Relaxed structures from a DFT study of V on Al's site at the 1/2⟨110⟩ 60° dislocation in Al (Fm-3m)

They can include metastable forms and reference structures, such as a clean host or a free molecule. Learned potentials proposed many of the starting structures, and made any amorphous part.

The defect in the dipole's cell (Al629V), relaxed in PBEsol with the first 429 atoms held:
630
Lattice="43.3893 0 -0.7098 1.2841 27.7781 0.7352 0 0 8.5178" pbc="T T T"
Al 25.912 0.876 -0.267
Al 20.826 1.059 -0.305
Al 22.583 3.271 -0.233
Al 24.313 5.518 -0.17
Al 21.109 7.94 -0.125
Al 22.811 10.21 -0.08
Al 24.48 12.485 -0.044
Al 26.127 14.764 -0.018
Al 29.335 19.42 0.063
Al 27.115 21.808 0.186
Al 3.698 10.674 0.251
Al 32.484 21.824 0.323
Al 28.861 24.051 0.342
Al 23.665 24.211 0.286
Al 25.457 26.413 0.371
Al 30.59 26.328 0.469
Al 34.118 24.101 0.629
Al 2.873 1.386 0.794
Al 4.491 3.717 0.83
Al 37.713 21.954 0.808
Al 39.265 24.295 0.781
Al 44.328 24.488 0.819
Al 41.233 19.77 0.943
Al 42.745 22.14 0.854
Al 8.019 1.49 0.991
Al 23.372 0.953 1.127
Al 18.273 1.177 1.109
Al 13.153 1.408 1.09
Al 9.747 3.768 1.118
Al 6.125 5.994 1.135
Al 36.403 19.545 1.119
Al 25.104 3.194 1.203
Al 20.053 3.373 1.179
Al 14.944 3.61 1.175
Al 21.814 5.596 1.242
Al 16.768 5.804 1.251
Al 11.492 6.012 1.274
Al 23.559 7.853 1.292
Al 18.676 8.045 1.302
Al 13.914 8.303 1.338
Al 9.278 8.399 1.398
Al 20.391 10.314 1.353
Al 15.6 10.571 1.396
Al 22.07 12.585 1.393
Al 17.28 12.84 1.433
Al 23.725 14.857 1.426
Al 31.666 19.453 1.421
Al 10.841 10.766 1.463
Al 12.485 13.056 1.479
Al 18.94 15.113 1.468
Al 14.131 15.335 1.505
Al 9.285 15.421 1.545
Al 25.39 17.122 1.455
Al 20.624 17.385 1.509
Al 15.8 17.611 1.541
Al 27.021 19.411 1.516
Al 2.543 26.828 1.519
Al 4.59 8.361 1.597
Al 6.091 10.733 1.584
Al 7.673 13.087 1.55
Al 4.438 15.35 1.617
Al 1.169 17.57 1.647
Al 6.042 17.709 1.586
Al 10.927 17.733 1.557
Al 22.338 19.655 1.564
Al 2.744 19.945 1.594
Al 17.502 19.881 1.586
Al 12.593 20.028 1.586
Al 7.667 20.05 1.58
Al 29.827 21.796 1.633
Al 24.432 21.901 1.617
Al 19.306 22.127 1.638
Al 4.342 22.299 1.57
Al 14.298 22.302 1.631
Al 9.317 22.37 1.6
Al 5.97 24.639 1.578
Al 7.621 26.969 1.622
Al 2.851 12.971 1.67
Al 26.252 24.1 1.717
Al 21.102 24.333 1.704
Al 16.026 24.549 1.694
Al 10.992 24.67 1.651
Al 12.698 26.944 1.728
Al 28.019 26.343 1.823
Al 22.895 26.523 1.777
Al 17.784 26.762 1.766
Al 31.489 24.067 1.857
Al 35.144 21.873 2.079
Al 36.709 24.197 2.152
Al 41.802 24.394 2.223
Al 5.437 1.463 2.298
Al 43.678 19.864 2.326
Al 40.24 22.048 2.268
Al 7.12 3.751 2.441
Al 42.132 17.473 2.403
Al 38.805 19.665 2.425
Al 20.826 1.059 2.534
Al 15.714 1.298 2.523
Al 10.59 1.477 2.476
Al 25.912 0.876 2.572
Al 22.583 3.271 2.606
Al 17.508 3.488 2.596
Al 12.357 3.721 2.583
Al 24.312 5.518 2.669
Al 19.304 5.694 2.663
Al 14.176 5.92 2.684
Al 8.78 6.023 2.666
Al 21.109 7.94 2.714
Al 16.274 8.166 2.736
Al 34.022 19.457 2.706
Al 11.592 8.408 2.785
Al 22.811 10.21 2.76
Al 17.988 10.436 2.791
Al 13.221 10.698 2.846
Al 24.48 12.485 2.796
Al 19.672 12.708 2.832
Al 26.127 14.764 2.822
Al 27.771 17.053 2.838
Al 6.946 8.365 2.88
Al 8.466 10.761 2.934
Al 14.886 12.964 2.875
Al 10.078 13.096 2.929
Al 21.332 14.981 2.868
Al 16.541 15.235 2.907
Al 11.711 15.399 2.942
Al 23.012 17.25 2.905
Al 18.22 17.507 2.947
Al 29.335 19.42 2.902
Al 5.264 13.044 3.023
Al 6.861 15.402 2.995
Al 3.602 17.651 3.031
Al 8.484 17.739 2.988
Al 13.367 17.689 2.969
Al 24.698 19.518 2.963
Al 19.935 19.776 2.998
Al 5.204 20.01 3.003
Al 15.051 19.967 3.008
Al 10.131 20.057 3.002
Al 27.115 21.808 3.026
Al 1.852 22.226 2.984
Al 6.83 22.35 3.002
Al 11.806 22.353 3.037
Al 3.457 24.572 2.968
Al 8.481 24.676 3.034
Al 5.082 26.911 2.983
Al 3.698 10.674 3.091
Al 2.017 15.271 3.087
Al 21.842 22.017 3.05
Al 16.796 22.224 3.058
Al 23.665 24.211 3.125
Al 18.557 24.448 3.121
Al 13.506 24.626 3.097
Al 10.161 26.978 3.105
Al 32.484 21.824 3.162
Al 28.861 24.051 3.181
Al 25.457 26.413 3.21
Al 20.337 26.644 3.191
Al 15.237 26.868 3.173
Al 30.59 26.328 3.308
Al 34.118 24.101 3.468
Al 2.873 1.386 3.633
Al 37.713 21.954 3.647
Al 39.265 24.295 3.62
Al 4.491 3.717 3.669
Al 42.745 22.14 3.694
Al 44.328 24.488 3.658
Al 8.019 1.49 3.83
Al 41.233 19.77 3.782
Al 18.273 1.177 3.948
Al 13.153 1.408 3.929
Al 23.372 0.953 3.966
Al 25.104 3.194 4.042
Al 20.053 3.373 4.018
Al 14.944 3.61 4.014
Al 9.747 3.768 3.958
Al 6.125 5.994 3.974
Al 36.403 19.545 3.958
Al 21.814 5.596 4.082
Al 16.768 5.804 4.09
Al 11.492 6.012 4.114
Al 23.559 7.853 4.131
Al 18.676 8.045 4.142
Al 13.914 8.303 4.177
Al 9.278 8.399 4.238
Al 20.391 10.314 4.192
Al 15.6 10.571 4.235
Al 22.07 12.585 4.233
Al 10.841 10.766 4.302
Al 17.28 12.84 4.272
Al 12.485 13.056 4.318
Al 23.725 14.857 4.265
Al 18.94 15.113 4.308
Al 14.131 15.335 4.344
Al 25.39 17.122 4.294
Al 20.624 17.385 4.349
Al 31.666 19.453 4.26
Al 4.59 8.361 4.436
Al 6.091 10.733 4.423
Al 7.673 13.087 4.389
Al 9.285 15.421 4.384
Al 15.8 17.611 4.38
Al 6.042 17.709 4.425
Al 10.927 17.733 4.397
Al 27.021 19.411 4.355
Al 22.338 19.655 4.403
Al 2.744 19.945 4.433
Al 17.502 19.881 4.426
Al 12.593 20.028 4.425
Al 7.667 20.05 4.419
Al 4.342 22.299 4.409
Al 9.317 22.37 4.44
Al 5.97 24.639 4.417
Al 2.543 26.828 4.358
Al 2.851 12.971 4.509
Al 4.438 15.35 4.456
Al 1.169 17.57 4.487
Al 29.827 21.796 4.472
Al 24.432 21.901 4.456
Al 19.306 22.127 4.477
Al 14.298 22.302 4.47
Al 21.102 24.333 4.543
Al 16.026 24.549 4.533
Al 10.992 24.67 4.49
Al 7.621 26.969 4.461
Al 26.252 24.1 4.556
Al 22.895 26.523 4.617
Al 17.784 26.762 4.605
Al 12.698 26.944 4.567
Al 31.489 24.067 4.696
Al 28.019 26.343 4.662
Al 35.144 21.873 4.918
Al 36.709 24.197 4.991
Al 5.437 1.463 5.137
Al 40.24 22.048 5.107
Al 41.802 24.394 5.062
Al 42.132 17.473 5.243
Al 43.678 19.864 5.165
Al 10.59 1.477 5.316
Al 7.12 3.751 5.281
Al 38.805 19.665 5.265
Al 25.912 0.876 5.411
Al 20.826 1.059 5.374
Al 15.714 1.298 5.362
Al 22.583 3.271 5.445
Al 17.508 3.488 5.436
Al 12.357 3.721 5.422
Al 24.312 5.518 5.508
Al 19.304 5.694 5.502
Al 14.176 5.92 5.523
Al 8.78 6.023 5.506
Al 34.022 19.457 5.545
Al 21.109 7.94 5.553
Al 16.274 8.166 5.576
Al 11.592 8.408 5.624
Al 22.811 10.21 5.599
Al 17.988 10.436 5.63
Al 24.48 12.485 5.635
Al 6.946 8.365 5.72
Al 13.221 10.698 5.685
Al 19.672 12.708 5.671
Al 14.886 12.964 5.714
Al 26.127 14.764 5.661
Al 21.332 14.981 5.707
Al 16.541 15.235 5.746
Al 27.771 17.053 5.677
Al 23.012 17.25 5.744
Al 29.335 19.42 5.742
Al 8.466 10.761 5.773
Al 10.078 13.096 5.768
Al 6.861 15.402 5.835
Al 11.711 15.399 5.781
Al 18.22 17.507 5.787
Al 8.484 17.739 5.827
Al 13.367 17.689 5.809
Al 24.698 19.518 5.802
Al 19.935 19.776 5.837
Al 5.204 20.01 5.842
Al 15.051 19.967 5.847
Al 10.131 20.057 5.841
Al 1.852 22.226 5.823
Al 6.83 22.35 5.841
Al 3.457 24.572 5.807
Al 5.082 26.911 5.823
Al 3.698 10.674 5.93
Al 5.264 13.044 5.863
Al 2.017 15.271 5.926
Al 3.602 17.651 5.871
Al 27.115 21.808 5.865
Al 21.842 22.017 5.889
Al 16.796 22.224 5.897
Al 11.806 22.353 5.877
Al 13.506 24.626 5.936
Al 8.481 24.676 5.873
Al 10.161 26.978 5.945
Al 32.484 21.824 6.002
Al 28.861 24.051 6.02
Al 23.665 24.211 5.965
Al 18.557 24.448 5.96
Al 25.457 26.413 6.049
Al 20.337 26.644 6.031
Al 15.237 26.868 6.012
Al 30.59 26.328 6.147
Al 34.118 24.101 6.307
Al 2.873 1.386 6.472
Al 4.491 3.717 6.508
Al 37.713 21.954 6.486
Al 42.745 22.14 6.533
Al 39.265 24.295 6.459
Al 44.328 24.488 6.497
Al 41.233 19.77 6.622
Al 8.019 1.49 6.669
Al 23.372 0.953 6.806
Al 18.273 1.177 6.787
Al 13.153 1.408 6.769
Al 9.747 3.768 6.797
Al 6.125 5.994 6.814
Al 36.403 19.545 6.797
Al 25.104 3.194 6.882
Al 20.053 3.373 6.858
Al 14.944 3.61 6.853
Al 21.814 5.596 6.921
Al 16.768 5.804 6.929
Al 11.493 6.012 6.953
Al 23.559 7.853 6.971
Al 18.676 8.045 6.981
Al 13.914 8.303 7.016
Al 20.391 10.314 7.032
Al 9.278 8.399 7.077
Al 15.6 10.571 7.074
Al 10.841 10.766 7.142
Al 22.07 12.585 7.072
Al 17.28 12.84 7.112
Al 23.725 14.857 7.105
Al 18.94 15.113 7.147
Al 25.39 17.122 7.134
Al 31.666 19.453 7.1
Al 7.673 13.087 7.228
Al 12.485 13.056 7.157
Al 14.131 15.335 7.183
Al 9.285 15.421 7.223
Al 20.624 17.385 7.188
Al 15.8 17.611 7.219
Al 10.927 17.733 7.236
Al 27.021 19.411 7.194
Al 22.338 19.655 7.243
Al 4.342 22.299 7.248
Al 2.543 26.828 7.197
Al 4.59 8.361 7.275
Al 6.091 10.733 7.262
Al 2.851 12.971 7.348
Al 4.438 15.35 7.295
Al 1.169 17.57 7.326
Al 6.042 17.709 7.265
Al 2.744 19.945 7.273
Al 17.502 19.881 7.265
Al 12.593 20.028 7.264
Al 7.667 20.05 7.258
Al 29.827 21.796 7.312
Al 24.432 21.901 7.295
Al 19.306 22.127 7.316
Al 14.298 22.302 7.31
Al 9.317 22.37 7.279
Al 5.97 24.639 7.256
Al 10.992 24.67 7.33
Al 7.621 26.969 7.301
Al 26.252 24.1 7.396
Al 21.102 24.333 7.382
Al 16.026 24.549 7.372
Al 17.784 26.762 7.445
Al 12.698 26.944 7.406
Al 31.489 24.067 7.536
Al 28.019 26.343 7.502
Al 22.895 26.523 7.456
Al 35.144 21.873 7.758
Al 36.709 24.197 7.831
Al 40.24 22.048 7.947
Al 41.802 24.394 7.901
Al 5.437 1.463 7.977
Al 43.678 19.864 8.005
Al 7.12 3.751 8.12
Al 42.132 17.473 8.082
Al 38.805 19.665 8.104
Al 15.714 1.298 8.202
Al 10.59 1.477 8.155
Al 17.508 3.488 8.275
Al 12.357 3.721 8.262
Al 19.304 5.694 8.341
Al 8.78 6.023 8.345
Al 14.176 5.92 8.362
Al 16.274 8.166 8.415
Al 34.022 19.457 8.385
Al 11.592 8.408 8.464
Al 17.988 10.436 8.47
Al 13.221 10.698 8.524
Al 19.672 12.708 8.511
Al 21.332 14.981 8.546
Al 27.771 17.053 8.516
Al 6.946 8.365 8.559
Al 8.466 10.761 8.613
Al 14.886 12.964 8.553
Al 10.078 13.096 8.607
Al 16.541 15.235 8.586
Al 11.711 15.399 8.621
Al 23.012 17.25 8.583
Al 18.22 17.507 8.626
Al 13.367 17.689 8.648
Al 24.698 19.518 8.641
Al 3.457 24.572 8.647
Al 5.264 13.044 8.702
Al 6.861 15.402 8.674
Al 3.602 17.651 8.71
Al 8.484 17.739 8.667
Al 19.935 19.776 8.677
Al 5.204 20.01 8.681
Al 15.051 19.967 8.687
Al 10.131 20.057 8.68
Al 21.842 22.017 8.728
Al 1.852 22.226 8.663
Al 16.796 22.224 8.737
Al 6.83 22.35 8.681
Al 11.806 22.353 8.716
Al 8.481 24.676 8.713
Al 5.082 26.911 8.662
Al 2.017 15.271 8.766
Al 18.557 24.448 8.8
Al 13.506 24.626 8.776
Al 10.161 26.978 8.784
Al 20.337 26.644 8.87
Al 15.237 26.868 8.852
Al 42.274 10.447 -0.293
Al 39.014 12.654 -0.257
Al 30.988 0.85 -0.167
Al 27.617 3.152 -0.191
Al 35.867 7.873 -0.212
Al 40.743 8.043 -0.193
Al 37.454 10.263 -0.168
Al 34.179 12.445 -0.16
Al 36.069 0.995 -0.065
Al 32.632 3.17 -0.125
Al 37.661 3.35 -0.072
Al 29.299 5.453 -0.146
Al 34.253 5.5 -0.104
Al 39.217 5.695 -0.113
Al 26.023 7.793 -0.126
Al 30.965 7.774 -0.126
Al 27.689 10.084 -0.095
Al 32.598 10.088 -0.137
Al 29.328 12.397 -0.083
Al 30.944 14.728 -0.087
Al 41.148 1.191 0
Al 42.728 3.524 -0.029
Al 2.206 8.271 0.343
Al 0.89 5.866 0.654
Al 35.74 26.432 0.665
Al 40.842 26.635 0.754
Al 42.991 15.17 1.013
Al 39.717 17.363 1.043
Al 41.421 12.753 1.1
Al 38.168 14.947 1.148
Al 28.449 0.844 1.195
Al 43.181 8.15 1.166
Al 39.874 10.352 1.195
Al 36.597 12.555 1.219
Al 34.916 17.136 1.21
Al 33.527 0.905 1.313
Al 30.129 3.147 1.264
Al 35.143 3.233 1.324
Al 26.813 5.469 1.262
Al 31.773 5.462 1.291
Al 36.716 5.622 1.305
Al 41.741 5.772 1.323
Al 28.496 7.764 1.296
Al 33.451 7.788 1.29
Al 38.276 7.972 1.265
Al 25.244 10.132 1.331
Al 30.143 10.077 1.31
Al 35.043 10.131 1.268
Al 31.76 12.403 1.303
Al 33.353 14.758 1.278
Al 38.601 1.099 1.389
Al 40.181 3.436 1.369
Al 26.902 12.419 1.358
Al 28.536 14.722 1.371
Al 30.146 17.057 1.367
Al 1.293 10.566 1.763
Al 33.174 26.358 2.001
Al 1.9 3.622 2.147
Al 38.293 26.533 2.14
Al 0.313 1.289 2.16
Al 3.463 5.945 2.217
Al 43.391 26.732 2.199
Al 43.83 12.867 2.449
Al 40.579 15.061 2.5
Al 37.312 17.247 2.539
Al 27.617 3.152 2.648
Al 40.746 8.044 2.65
Al 37.454 10.265 2.644
Al 42.28 10.449 2.554
Al 39.014 12.655 2.586
Al 35.759 14.84 2.638
Al 30.987 0.852 2.679
Al 32.629 3.17 2.718
Al 29.3 5.453 2.701
Al 34.252 5.5 2.709
Al 39.222 5.697 2.741
Al 26.022 7.793 2.713
Al 30.965 7.773 2.719
Al 27.689 10.083 2.739
Al 32.597 10.09 2.719
Al 34.178 12.446 2.688
Al 30.944 14.729 2.747
Al 32.524 17.081 2.716
Al 36.07 0.998 2.782
Al 41.146 1.19 2.832
Al 37.661 3.353 2.773
Al 42.73 3.523 2.806
Al 35.866 7.866 2.774
Al 29.326 12.399 2.753
Al 2.205 8.271 3.183
Al 0.888 5.867 3.486
Al 35.741 26.433 3.506
Al 40.841 26.633 3.593
Al 41.421 12.749 3.942
Al 42.989 15.166 3.855
Al 39.715 17.36 3.886
Al 28.452 0.846 4.034
Al 43.183 8.154 4.006
Al 39.838 10.327 4.036
Al 38.164 14.945 3.989
Al 30.131 3.152 4.107
Al 26.808 5.467 4.104
Al 31.819 5.485 4.135
Al 28.493 7.762 4.138
Al 38.26 7.944 4.138
Al 30.121 10.088 4.146
Al 35.025 10.102 4.143
Al 31.741 12.42 4.141
Al 36.591 12.505 4.064
Al 33.353 14.764 4.117
Al 34.915 17.139 4.053
Al 33.535 0.912 4.157
Al 38.599 1.097 4.229
Al 35.152 3.277 4.165
Al 40.205 3.419 4.203
Al 36.739 5.646 4.182
Al 41.764 5.764 4.159
Al 33.473 7.815 4.165
Al 25.245 10.131 4.17
Al 26.9 12.42 4.197
Al 28.534 14.725 4.21
Al 30.148 17.057 4.206
Al 1.295 10.569 4.605
Al 33.178 26.359 4.839
Al 0.313 1.286 4.998
Al 1.898 3.622 4.985
Al 38.295 26.535 4.98
Al 43.387 26.734 5.037
Al 3.463 5.944 5.056
Al 43.83 12.864 5.289
Al 40.576 15.053 5.338
Al 42.26 10.441 5.389
Al 39.005 12.638 5.422
Al 37.31 17.246 5.38
Al 30.994 0.857 5.515
Al 27.618 3.156 5.488
Al 29.323 5.462 5.538
V 35.874 7.867 5.537
Al 40.738 8.034 5.486
Al 37.4 10.176 5.499
Al 34.171 12.432 5.522
Al 35.759 14.817 5.473
Al 36.069 1.016 5.617
Al 32.647 3.191 5.556
Al 37.671 3.36 5.61
Al 42.744 3.516 5.647
Al 34.323 5.583 5.561
Al 39.287 5.656 5.576
Al 26.019 7.793 5.553
Al 30.979 7.786 5.557
Al 27.688 10.086 5.581
Al 32.54 10.13 5.552
Al 29.316 12.405 5.595
Al 30.941 14.729 5.589
Al 32.522 17.084 5.556
Al 41.15 1.189 5.675
Al 2.206 8.271 6.022
Al 0.89 5.867 6.328
Al 35.743 26.436 6.344
Al 40.841 26.633 6.432
Al 42.989 15.167 6.693
Al 39.715 17.36 6.724
Al 43.181 8.153 6.844
Al 41.42 12.748 6.775
Al 38.164 14.944 6.823
Al 28.452 0.847 6.873
Al 30.132 3.153 6.938
Al 26.809 5.467 6.938
Al 36.735 5.65 6.948
Al 33.476 7.814 6.934
Al 38.26 7.947 6.911
Al 35.028 10.103 6.909
Al 39.835 10.33 6.87
Al 36.594 12.506 6.894
Al 34.915 17.139 6.887
Al 33.535 0.912 6.987
Al 35.155 3.278 7.001
Al 31.82 5.487 6.969
Al 41.763 5.764 7.005
Al 28.493 7.761 6.974
Al 25.246 10.131 7.01
Al 30.122 10.087 6.993
Al 26.9 12.421 7.037
Al 31.742 12.42 6.986
Al 33.354 14.765 6.954
Al 30.147 17.057 7.046
Al 38.601 1.096 7.068
Al 40.203 3.422 7.051
Al 28.534 14.724 7.051
Al 1.293 10.569 7.44
Al 33.176 26.358 7.677
Al 0.314 1.288 7.84
Al 1.899 3.623 7.826
Al 38.294 26.533 7.815
Al 3.465 5.944 7.896
Al 43.387 26.733 7.878
Al 43.83 12.867 8.128
Al 40.578 15.058 8.174
Al 37.312 17.247 8.219
Al 35.759 14.839 8.307
Al 32.524 17.081 8.394

The defect in the perfect supercell (Al242V), relaxed in PBEsol with the first 39 atoms held:
243
Lattice="22.1298 0 1.4196 12.2943 20.8642 1.4196 0 0 8.5178" pbc="T T T"
Al 7.377 6.955 1.42
Al 9.016 9.273 1.42
Al 8.196 4.637 2.839
Al 9.836 6.955 2.839
Al 6.557 9.273 2.839
Al 11.475 9.273 2.839
Al 18.032 11.591 2.839
Al 22.949 11.591 2.839
Al 19.671 13.91 2.839
Al 21.31 16.228 2.839
Al 7.377 6.955 4.259
Al 9.016 9.273 4.259
Al 20.491 11.591 4.259
Al 25.408 11.591 4.259
Al 22.13 13.91 4.259
Al 8.196 4.637 5.679
Al 9.836 6.955 5.679
Al 6.557 9.273 5.679
Al 11.475 9.273 5.679
Al 18.032 11.591 5.679
Al 22.949 11.591 5.679
Al 19.671 13.91 5.679
Al 21.31 16.228 5.679
Al 7.377 6.955 7.098
Al 9.016 9.273 7.098
Al 20.491 11.591 7.098
Al 25.408 11.591 7.098
Al 22.13 13.91 7.098
Al 8.196 4.637 8.518
Al 9.836 6.955 8.518
Al 6.557 9.273 8.518
Al 11.475 9.273 8.518
Al 18.032 11.591 8.518
Al 22.949 11.591 8.518
Al 19.671 13.91 8.518
Al 21.31 16.228 8.518
Al 20.491 11.591 9.937
Al 25.408 11.591 9.937
Al 22.13 13.91 9.937
Al 2.432 0.005 1.418
Al 7.374 0.002 1.42
Al 4.087 2.322 1.417
Al 9.016 2.317 1.421
Al 13.93 2.323 1.421
Al 18.879 2.253 1.391
Al 5.733 4.636 1.42
Al 10.654 4.635 1.419
Al 15.569 4.638 1.423
Al 17.222 6.941 1.417
Al 12.297 6.956 1.421
Al 13.937 9.274 1.419
Al 10.649 11.598 1.419
Al 15.57 11.591 1.42
Al 12.284 13.924 1.418
Al 13.937 16.228 1.424
Al 4.899 0.005 2.84
Al 9.841 0.001 2.838
Al 19.674 0.002 2.766
Al 1.643 2.337 2.84
Al 6.549 2.321 2.84
Al 11.481 2.315 2.842
Al 16.43 2.294 2.834
Al 3.277 4.641 2.841
Al 13.12 4.635 2.841
Al 18.043 4.609 2.839
Al 22.961 4.647 2.837
Al 14.76 6.95 2.842
Al 19.676 6.944 2.836
Al 4.917 6.954 2.84
Al 24.59 6.956 2.836
Al 16.396 9.268 2.839
Al 21.313 9.272 2.84
Al 26.23 9.27 2.841
Al 8.194 11.593 2.84
Al 13.109 11.596 2.84
Al 27.868 11.592 2.837
Al 9.831 13.922 2.834
Al 14.747 13.915 2.844
Al 24.593 13.91 2.839
Al 29.509 13.914 2.833
Al 16.388 16.233 2.841
Al 26.233 16.231 2.834
Al 11.462 16.254 2.838
Al 31.14 16.266 2.837
Al 22.955 18.546 2.838
Al 13.077 18.572 2.835
Al 18.025 18.551 2.841
Al 27.904 18.551 2.837
Al 32.759 18.612 2.812
Al 24.603 20.859 2.836
Al 29.576 20.86 2.807
Al 21.329 2.341 2.856
Al 2.431 0.006 4.264
Al 7.371 0 4.26
Al 22.078 0.029 4.26
Al 4.086 2.321 4.264
Al 9.012 2.319 4.26
Al 13.956 2.314 4.259
Al 18.897 2.28 4.259
Al 5.733 4.639 4.26
Al 10.659 4.632 4.261
Al 15.587 4.619 4.259
Al 20.5 4.645 4.26
Al 17.222 6.935 4.259
Al 12.296 6.951 4.258
Al 22.132 6.955 4.26
Al 13.933 9.272 4.259
Al 18.856 9.265 4.259
Al 23.774 9.275 4.258
Al 10.651 11.599 4.259
Al 15.574 11.592 4.259
Al 12.284 13.929 4.259
Al 17.211 13.914 4.26
Al 27.045 13.907 4.253
Al 13.92 16.245 4.259
Al 18.847 16.232 4.257
Al 23.773 16.225 4.259
Al 28.677 16.217 4.254
Al 20.494 18.545 4.258
Al 25.42 18.543 4.253
Al 30.308 18.524 4.274
Al 15.55 18.55 4.26
Al 27.075 20.858 4.255
Al 4.903 0.005 5.681
Al 9.838 -0.001 5.678
Al 1.603 2.313 5.68
Al 6.552 2.319 5.68
Al 11.481 2.313 5.676
Al 16.43 2.292 5.684
Al 21.328 2.339 5.664
Al 3.273 4.633 5.684
Al 13.118 4.631 5.677
Al 18.044 4.61 5.68
Al 22.96 4.646 5.683
Al 14.76 6.949 5.675
Al 19.675 6.942 5.684
Al 4.914 6.954 5.679
Al 24.592 6.957 5.684
Al 16.398 9.268 5.678
Al 21.313 9.271 5.678
Al 26.23 9.274 5.678
Al 8.194 11.592 5.678
Al 13.111 11.596 5.679
Al 27.863 11.589 5.68
Al 9.831 13.92 5.681
Al 14.747 13.914 5.676
Al 24.59 13.909 5.679
Al 29.505 13.908 5.677
Al 16.386 16.229 5.677
Al 26.229 16.223 5.676
Al 31.136 16.219 5.678
Al 11.463 16.255 5.679
Al 18.025 18.55 5.676
Al 22.957 18.543 5.677
Al 27.864 18.527 5.677
Al 13.077 18.57 5.685
Al 32.739 18.584 5.679
Al 29.558 20.835 5.678
Al 24.607 20.86 5.678
Al 7.376 0.001 7.098
Al 22.06 0.004 7.132
Al 4.069 2.31 7.098
Al 9.019 2.317 7.098
Al 13.932 2.322 7.096
Al 18.878 2.252 7.126
Al 5.734 4.631 7.099
Al 10.655 4.634 7.097
Al 15.569 4.636 7.094
Al 20.496 4.598 7.1
Al 17.222 6.94 7.099
Al 12.296 6.955 7.097
Al 22.127 6.95 7.104
Al 13.937 9.274 7.098
Al 18.858 9.265 7.098
Al 23.768 9.272 7.101
Al 10.65 11.596 7.1
Al 15.57 11.59 7.099
Al 12.285 13.923 7.101
Al 17.21 13.908 7.097
Al 27.046 13.907 7.101
Al 13.938 16.226 7.095
Al 18.852 16.23 7.099
Al 23.773 16.229 7.098
Al 28.675 16.216 7.1
Al 15.577 18.541 7.097
Al 20.491 18.547 7.097
Al 25.42 18.542 7.1
Al 30.308 18.523 7.082
Al 27.075 20.859 7.1
Al 31.963 20.862 7.172
Al 4.903 0.004 8.518
Al 9.836 -0.001 8.518
Al 14.789 0.008 8.516
V 19.671 0 8.519
Al 1.604 2.31 8.519
Al 6.553 2.318 8.516
Al 11.478 2.314 8.518
Al 16.366 2.331 8.517
Al 21.265 2.253 8.518
Al 3.272 4.632 8.516
Al 13.103 4.641 8.517
Al 18.032 4.598 8.518
Al 22.946 4.628 8.519
Al 14.76 6.949 8.517
Al 19.676 6.925 8.518
Al 4.914 6.95 8.519
Al 24.585 6.951 8.52
Al 16.396 9.269 8.518
Al 21.308 9.269 8.519
Al 26.227 9.271 8.52
Al 8.199 11.595 8.517
Al 13.111 11.595 8.518
Al 27.868 11.594 8.518
Al 9.831 13.939 8.518
Al 14.746 13.915 8.518
Al 24.593 13.913 8.517
Al 29.509 13.915 8.52
Al 16.403 16.223 8.519
Al 26.234 16.232 8.52
Al 11.474 16.266 8.518
Al 31.138 16.265 8.516
Al 13.141 18.533 8.52
Al 18.029 18.55 8.517
Al 22.953 18.546 8.52
Al 27.902 18.554 8.517
Al 32.757 18.611 8.547
Al 14.717 20.855 8.52
Al 24.604 20.86 8.518
Al 29.574 20.858 8.551
Al 22.063 0.005 9.905
Al 20.498 4.599 9.939
Al 22.127 6.949 9.935
Al 18.856 9.268 9.936
Al 23.768 9.27 9.938
Al 17.211 13.909 9.939
Al 27.051 13.913 9.935
Al 18.852 16.23 9.939
Al 23.773 16.233 9.936
Al 28.69 16.235 9.935
Al 15.575 18.542 9.94
Al 20.488 18.548 9.938
Al 25.438 18.554 9.937
Al 30.372 18.611 9.937
